Sc$_6$P$_3$Se$_2$S (space group C2/m); r2SCAN meta-GGA; modulus of elasticity in shear: 66.6 GPa; tensile modulus: 162 GPa; negative ratio of transverse to axial strain: 0.22; mass density: 3.99 g/cm3; bulk modulus: 96.2 GPa; universal anisotropic index: 0.35
NdMn$_2$Ge$_2$ (space group I4/mmm); r2SCAN meta-GGA; modulus of elasticity in shear: 55.6 GPa; tensile modulus: 136 GPa; negative ratio of transverse to axial strain: 0.23; mass density: 6.98 g/cm3; bulk modulus: 82.6 GPa; universal anisotropic index: 0.02
Y$_3$Sc$_4$Ir$_4$ (space group Immm); r2SCAN meta-GGA; modulus of elasticity in shear: 32.6 GPa; tensile modulus: 89.1 GPa; negative ratio of transverse to axial strain: 0.36; mass density: 8.58 g/cm3; bulk modulus: 109 GPa; universal anisotropic index: 0.55
WPd$_6$Au (space group P4/mmm); r2SCAN meta-GGA; modulus of elasticity in shear: 78.0 GPa; tensile modulus: 207 GPa; negative ratio of transverse to axial strain: 0.33; mass density: 13.9 g/cm3; bulk modulus: 200 GPa; universal anisotropic index: 0.33
C10H18N2O7Zn (space group P-1); r2SCAN+rVV10; modulus of elasticity in shear: 8.9 GPa; tensile modulus: 23.9 GPa; negative ratio of transverse to axial strain: 0.34; mass density: 1.73 g/cm3; bulk modulus: 19.2 GPa; universal anisotropic index: 7.5
Y$_2$MoCoSi$_2$C (space group Cm); r2SCAN meta-GGA; modulus of elasticity in shear: 63.5 GPa; tensile modulus: 163 GPa; negative ratio of transverse to axial strain: 0.29; mass density: 5.75 g/cm3; bulk modulus: 127 GPa; universal anisotropic index: 1.0
La$_2$Pt$_3$CuSi$_4$ (space group P$\bar{4}$m2); r2SCAN meta-GGA; modulus of elasticity in shear: 64.8 GPa; tensile modulus: 169 GPa; negative ratio of transverse to axial strain: 0.30; mass density: 9.55 g/cm3; bulk modulus: 144 GPa; universal anisotropic index: 0.37
SrPd$_2$Ga$_5$ (space group Immm); r2SCAN meta-GGA; modulus of elasticity in shear: 37.4 GPa; tensile modulus: 96.9 GPa; negative ratio of transverse to axial strain: 0.30; mass density: 7.18 g/cm3; bulk modulus: 78.4 GPa; universal anisotropic index: 0.17